Calculated properties

| Compound | Symmetry | Functional | Formation energy [eV per atom] |
|---|---|---|---|
| Ca3C3S | Cm, monoclinic | r2SCAN | -0.78 |